Calculated properties

crystal & space group & system & method & remark & result \\
\hline
clean Mo(110) surface & - & reaction MoO2Cl2 → MoO2Cl* + Cl* at a full inhibitor layer of pivalic acid (bound by tBuCOOH → C5H9O* + O* + ½ H2; 2.6 per nm²), 1.54 nm² surface unit cell, gas-phase pressure of 10 Pa & transition-state theory on r2SCAN+rVV10 & not checked against measurements; from a constrained structure, not a true saddle; the product can fall back, so it assumes a further step that takes 1 s; the top may be a constrained point on the way into the layer; with estimated vibrations & log10(net TOF / s⁻¹) at 250 °C, without competing reactions -1.5; log10(net TOF / s⁻¹) at 400 °C, without competing reactions -4.3; log10(net TOF / s⁻¹) at 550 °C, without competing reactions -6.1 \\
reaction Mo((CH3)3CN)2* → Mo(CH3C(CH2)(CH3)N)((CH3)3CN)* + H* on Si-terminated hexagonal MoSi2(10-11) & - & - & r2SCAN+rVV10//rev-vdW-DF2 & the same calculation in rev-vdW-DF2 missed its lab check & intrinsic activation energy of the surface step, from the adsorbed reactant 1.42 eV \\
diamond-cubic germanium & - & complex of interstitial oxygen and boron at a substitutional site, lowest-energy configuration for each charge state & HSE06 & - & V_rel (q = -1, EF = VBM) -4.1 Å^3; relaxation volume for q = -1, EF at the CBM -12.3 Å^3; biaxial strain coefficient of the defect formation energy ((001) plane, tensile positive), lowest value over all orientations, charge state -1, Fermi energy at the valence-band edge 15 meV/%; max. slope of formation energy vs. (001) biaxial tensile strain across orientational variants of the defect, q = -1, EF = VBM 29 meV/%; lowest slope of formation energy vs. tensile strain among defect orientations, uniaxial stress along [110], charge -1, Fermi level at the valence band maximum -41 meV/%; maximum strain derivative of the defect formation energy over orientations, uniaxial tension along [110], charge state -1, Fermi level at the VBM 56 meV/% \\
InGaZnO4 (amorphous, quench rate = 3 K/ps) & - & O atom (bonded to 1 In, 1 Ga and 2 Zn; 3.07 Å from the defect) at an O vacancy (charge +2; the missing O was bonded to 1 In, 1 Ga and 2 Zn; nearest metals Zn at 2.1 Å, Zn at 2.3 Å, In at 2.5 Å, Zn at 3.0 Å and Ga at 3.1 Å) & r²SCAN & such values missed their lab check; a learned potential made the glass; includes a lasting rearrangement of the glass & oxygen-17 quadrupolar coupling C_Q -1.54 MHz; asymmetry parameter η of the electric field gradient tensor 0.40 \\
the gas-phase dissociative ionization e⁻ + C2HCl3 → CCl2⁺ + CHCl + 2 e⁻ & - & parent molecule: trichloroethylene & PBE0-D3(BJ)//ωB97X-D3(BJ) & a ground state's spin is unsure & 0 K thermochemical threshold energy 14.98 eV \\
polar o-Hf0.5Zr0.5O2 with 18.8% of the cations replaced by Cr and 4.69% of the O sites left vacant as compensation & - & zero stress, single Hf13Zr13Cr6O61 SQS, single domain, axis 1 ∥ long axis, axis 3 ∥ P (fluorite reference) & GGA-PBEsol & not checked against measurements; uncertain, as one strain is very soft & d33 -5.8 pm/V; d31 -1.2 pm/V; d32 -1.5 pm/V; d15 -4.0 pm/V; d24 5.7 pm/V \\
non-crystalline SiO2 with 4.1 surface OH groups per square nanometer & - & reaction O-[C5H13O2Si]* + MoCl5 → O-MoCl4* + [C5H13O2Si]Cl at a full inhibitor layer of trimethoxy(propyl)silane (bound by Si(nPr)(OMe)3 + H* → SiC5H13O2* + CH4O; 2.8 per nm²), 1.45 nm² supercell & optB88-vdW//r2SCAN+rVV10 & not checked against measurements; one patch of a glass that a learned potential made; the separated products may be too high; the slab has a lower form & overall reaction energy, separated reactants to separated products 0.00 eV \\
F interstitial in amorphous In-Ga-Zn-O (In:Ga:Zn = 3:1:1) & - & fluoride site at q = -1, F–In bond lengths 2.23, 2.35 and 2.53 Å, EF at the CBM, referenced to ½F2 & HSE06 (relaxed in HSE06) & a learned potential made the glass; not checked against measurements; one site in one model & energy required to form the defect in charge state -1 -2.99 eV \\
clean Si(001)-2×1 & - & reaction SiH3CH3(g) → SiH2CH3* + H* (dissociative adsorption; SiH2CH3 goes to the P atom and H to the Si atom) at the two atoms of one dimer (bare Si and bare P), 2.36 nm² cell & rev-vdW-DF2//r2SCAN+rVV10 & r2SCAN+rVV10 missed its lab check on barriers & activation energy with respect to the adsorbed reactant 0.30 eV; ETS − E(separated reactants) -0.01 eV; activation energy of the reverse reaction 1.57 eV; effective energy barrier (largest climb from any state to any later state on the path) 0.30 eV \\
diamond cubic elemental silicon & Fd-3m & complex of platinum at a substitutional site and carbon at a substitutional site, charge 0, atom: Si with 3 Si at 2.36 to 2.39 Å and 1 Pt at 2.38 Å, 2.4 Å from the defect & r2SCAN ΔSCF & such values missed their lab check; one k-point can split like atoms by about 0.3 eV; the frozen core may make Si's shifts 10 to 20% too large & EB(Si 2p) − EB(Si 2p, perfect crystal) 0.32 eV; initial-state component of the silicon 2p XPS chemical shift, referenced to the defect-free host 0.47 eV; ΔEB(Si 2p) due to final-state effects (vs. the pristine host) -0.15 eV \\
gas-phase reaction GeH3(NEt2) → GeH3 + NEt2 & - & - & a collision-limit estimate on r2SCAN-D4//PBE0-D3(BJ) & not checked against measurements & upper-bound log10 k(p→∞) at 200 °C, with k in s⁻¹ -10.0; upper-bound log10 k(p→∞) at 300 °C, with k in s⁻¹ -5.0; upper-bound log10 k(p→∞) at 400 °C, with k in s⁻¹ -1.5 \\
freestanding (100)-oriented ZrO2 thin film 4 cation layers thick, cut from the ferroelectric orthorhombic Pca2_1 phase & - & polar axis [001], no adsorbates & one-shot HSE06 on r2SCAN+rVV10 orbitals and geometries & not checked against measurements; it may have no barrier to the lower form; only metastable & surface energy γ (mean of both faces) 1.75 J/m²; energy with respect to the bulk monoclinic (P21/c) phase 767.2 meV per cation \\
amorphous phase of In-Ga-Zn-O with 3:1:2 cation stoichiometry & - & In atom (bonded to 5 O at 2.01 to 2.15 Å), quenched structure 1, no defects & r²SCAN & such values missed their lab check, which had only other elements; a learned potential made the glass & quadrupole coupling constant C_Q of ¹¹⁵In 131 MHz; asymmetry parameter η of the electric field gradient tensor 0.38 \\
non-crystalline Al2O3 with 7.2 surface OH groups per square nanometer & - & reaction C6H5O* + H* → phenol at a full inhibitor layer of phenol (bound by phenol + OH* → C6H5O* + H2O; 3.6 per nm²), 1.11 nm² supercell & transition-state theory on HSE06-D3(BJ)//r2SCAN+rVV10 & r2SCAN+rVV10 missed its lab check on layers' densities and losses; one patch of a glass that a learned potential made; the slab has a lower form & Arrhenius Ea,fwd at 250 °C 0.49 eV; log10 of the first-order rate constant of the forward reaction in s⁻¹ at 250 °C 7.7; log10 of the reverse rate constant in s⁻¹ at 250 °C 11.2; Ea for desorption of the gaseous product (Arrhenius, 250 °C) 0.80 eV; log10 of the rate coefficient for desorption of the gaseous product in s⁻¹ at 250 °C 9.9 \\
the reaction CHOH* → COH* + H* on Ru(0001) & - & - & rev-vdW-DF2 & not checked against measurements & surface reaction energy ΔE, each adsorbate in its own cell -0.92 eV \\
OH-covered wurtzite ZnO(0001) with 5.6 bridging OH groups per nm² & - & reaction O-H* + SnMe4 → O-SnMe3* + CH4 (first ligand exchange), 1.08 nm² surface cell & r2SCAN+rVV10 & not checked against measurements; the polar slab has an unscreened field & adsorption energy before reaction (negative if bound) -0.65 eV; reaction energy ΔE, separated reactants → separated products -0.98 eV; reaction energy for the lowest-energy site found, between separated reactants and separated products -1.08 eV; E(adsorbed products) − E(separated reactants), before desorption -1.26 eV; ΔE_des of the gaseous product 0.28 eV \\
Cu/B/Cu sandwich with fcc (111) leads and an B coverage of 3 atoms/nm² & - & bottom-to-top order, close-packed directions parallel, both leads aligned & RPBE & the same calculation in r2SCAN missed its lab check; an idealized interface & W_sep at the weakest cut 2.17 J/m² \\
the gas-phase dissociative ionization e⁻ + ZnMe(NEtMe) → Zn(NEtMe)⁺ + CH3 + 2 e⁻ & - & - & r2SCAN-D4//ωB97X-D3(BJ) & not checked against measurements & 0 K thermochemical threshold energy 10.10 eV \\
beta-Si3N4 & P63/m & Hg on Si's site, net spin 2 μB at charge 0 and 1 μB at charge -1 & HSE06 & such values missed their lab check & Franck–Condon shift dFC in charge state 0, from the geometry of charge state -1 0.53 eV; Huang-Rhys parameter for charge state 0, from the relaxed geometry of charge state -1 21; effective vibrational quantum ħΩ at charge 0 along the generalized coordinate Q between charge states 0 and -1 16 meV; Franck–Condon shift dFC in charge state -1, from the geometry of charge state 0 0.65 eV; Huang-Rhys parameter for charge state -1, from the relaxed geometry of charge state 0 24; effective vibrational quantum ħΩ at charge -1 along the generalized coordinate Q between charge states 0 and -1 20 meV \\
bare (100) face of TiN & - & reaction W(CO)6 → W(CO)5* + CO* at a full inhibitor layer of butanethiol (bound by BuSH → C4H9S* + ½ H2; 5.6 per nm²), 1.78 nm² surface unit cell, gas-phase pressure of 10 Pa & transition-state theory on r2SCAN+rVV10 & not checked against measurements; from a constrained structure, not a true saddle; its electronic state is in doubt; the final products' energy is unknown; the inhibitors move aside, over an unknown barrier; the reference layer relaxed to a lower form; with estimated vibrations & log10(net TOF / s⁻¹) at 150 °C, without competing reactions -62.7; log10(net TOF / s⁻¹) at 250 °C, without competing reactions -51.1; log10(net TOF / s⁻¹) at 350 °C, without competing reactions -43.2 \\
the gas-phase reaction AlMe2F → AlMe2 + F & - & - & PBE0-D3(BJ) & not checked against measurements & bond dissociation energy at 298 K (as an enthalpy) 644.7 kJ/mol; reaction entropy at 298 K and 1 bar 125 J/(mol K) \\
O-deficient site (V_O) with added H close to the a-SiO2/a-InGaZnO4 interface & - & 2.2 Å deep in a-InGaZnO4, measured from interface 1 & r²SCAN & one site in one model; the passivant doesn't stay bonded at the defect; not checked against measurements & dissociation energy for release of a free H atom, defect charge q = +1 in both initial and final states 3.61 eV \\
the gas-phase dissociative electron attachment e⁻ + TaCl4(OH) → TaCl3(OH)⁻ + Cl & - & - & B2GP-PLYP-D3(BJ)//ωB97X-D3(BJ) & not checked against measurements & 0 K thermochemical threshold energy 2.39 eV \\
polar dissociation of an isolated AlClBr2 molecule to AlClBr⁺ and Br⁻ by electron impact & - & - & ωB97M-V//ωB97X-D3(BJ) & not checked against measurements & 0 K thermochemical threshold energy 8.57 eV \\
the second transition state in the aqueous cleavage of the Ge-O bond of Ge(OH)F2-OGe(OH)3 (a cluster model of GeO2) by F⁻ & - & 3 further explicit waters, etchant at 1 mol/L, associative path; at this point: Ge-O forms & B3LYP-D4/C-PCM & - & Ge–O(leaving group) distance 1.814 Å; modulus of the imaginary frequency ωi 77 cm-1; Ge···O distance for the bond being formed 2.874 Å; entering group–reaction centre–leaving group angle 74 degrees \\
regular O atom near the interface of amorphous SiO2 on β-Ga2O3(-201) & - & 1.2 Å into the β-Ga2O3 from interface 2, total charge +1, reaction: O-H → H on another O, sought towards the channel's middle & r2SCAN + harmonic transition-state theory & one path at one site in one model; only H's modes are counted; no tunnelling; not checked against measurements & KIE (kH/kD) of the forward reaction at 125 °C 3.5; KIE (kH/kD) of the forward reaction at 400 °C 2.2; kH/kD for the reverse reaction at 125 °C 3.4; kH/kD for the reverse reaction at 400 °C 2.2 \\
Ni adatom on the Al/Ni-terminated (211) surface of CsCl-type NiAl & - & ideal bulk-truncated surface & RPBE + transition-state theory with r2SCAN vibrations & the same calculation in r2SCAN missed its lab check on pure metals' adatoms; its lowest form is Ni on Al's site plus Al adatom & base-10 logarithm of the defect diffusion coefficient (cm²/s) across [01-1] at 300 °C -7.6; log10(δD_s / cm³ s⁻¹) at 100 °C across [01-1], stoichiometric crystal -26.1; log10(δD_s / cm³ s⁻¹) at 300 °C across [01-1], stoichiometric crystal -20.4; log10(δD_s / cm³ s⁻¹) at 400 °C across [01-1], stoichiometric crystal -18.9 \\
stack of MoS2, MoS2 and WS2 (bottom to top) in AbA BcB CbC stacking & - & stacking order: bottom → top, anions: uppercase, in-plane lattices: strained to match & HSE06 on r2SCAN+rVV10 geometries & not checked against measurements & contribution of layer 2 from the bottom to the conduction band minimum 0.00 %; contribution of layer 3 from the bottom to the conduction band minimum 0.00 % \\
aluminium nitride & P6_3mc & Ga substituting for Al at an a-type threading edge dislocation (TED), Burgers vector 1/3⟨11-20⟩, line along [0001], glide plane (1-100), core structure: 4 ring, one defect per 10.0 Å of line & HSE06 on r2SCAN geometries & not checked against measurements & equilibrium charge state q at the dislocation core for EF = E_VBM + Eg/2 0.00 e; lowest-formation-energy charge state in the bulk crystal, EF at midgap 0.00 e; ε(0/-1) − E_VBM,bulk at the core 3.50 eV \\
reaction Ti(Cp)* → Ti(cyclo[CCHCHCHCH])* + H* on Si-terminated C49-TiSi2(021) (axes a < c < b) & - & - & r2SCAN+rVV10//rev-vdW-DF2 & this method puts whole depositions too far uphill & surface reaction energy ΔE, each adsorbate in its own cell 0.26 eV \\
aqueous cleavage of the Hf-N bond of Hf(NH2)3-NHHf(NH2)3 (a cluster model of a nitrogen-rich nitride of Hf) by acid hydrolysis with H3O⁺ & - & reactants plus 3 explicit H2O, etchant conc. 1 M, hydrolysis route & B3LYP-D4/C-PCM & this method missed its lab check; the metal has fewer neighbors than in many solids, so may react far more easily than its film; the metal may hold too few waters; ωB97M-V's barriers on metals are below measured ones; forms with a further bridge, which can be much lower, were left out & Gibbs energy change at 25 °C on going from the structure at the foot of the ωB97M-V barrier to the one at its top 26.2 kJ/mol \\
ScNiSn & Pnma & r2SCAN-relaxed structure, b < a < c & r2SCAN + Boltzmann transport with a constant mean free path & this method missed its lab check; so anisotropic that a polycrystal's value can lie far from the mean & ordinary Hall effect (OHE) coefficient in a weak a-axis magnetic field at 295 K (negative for electrons) 5.54 ×10⁻¹⁰ m³/C; 295 K ordinary Hall coeff. (low field, B along b, − for electrons, + for holes) 1.65 ×10⁻¹⁰ m³/C; initial slope dρ_H/dB of the ordinary Hall resistivity at 295 K for B ∥ c (negative if electron-like) 3.24 ×10⁻¹⁰ m³/C; direction-averaged ordinary low-field Hall coefficient RH at 295 K (negative for electrons) 3.48 ×10⁻¹⁰ m³/C \\